[r2SCAN] V₂AlC (P6₃/mmc, #194), MAX phase, (101̄0)[1̄21̄0] shear, other stresses relaxed: shortest Al-Al distance (among the unstrained crystal's neighbours, at the highest stress) = 2.73 Å, longest Al-Al distance (among the unstrained crystal's neighbours, at the highest stress) = 3.30 Å, shortest V-C distance (among the unstrained crystal's neighbours, at the highest stress) = 1.92 Å, longest V-C distance (among the unstrained crystal's neighbours, at the highest stress) = 2.14 Å, shortest V-Al distance (among the unstrained crystal's neighbours, at the highest stress) = 2.71 Å, longest V-Al distance (among the unstrained crystal's neighbours, at the highest stress) = 2.78 Å